Calculated properties

At the PET-OMat-S (machine-learned potential) level, Ru3NiSi4 (space group R3) shows an isotropic shear modulus μ (Hill approximation) of 83.94 GPa, a Young's modulus (Voigt–Reuss–Hill average) of 221.7 GPa, a C11 of 342.9 GPa, a C12 of 158.1 GPa, a C13 of 126.1 GPa and a C33 of 349.6 GPa. According to revPBE+D3(BJ), MgZnO2 (space group P-6m2) (+1.6% uniaxial strain along [0001]) has a lowest zone-centre optic mode frequency (negative when imaginary) of 200.1 cm^-1.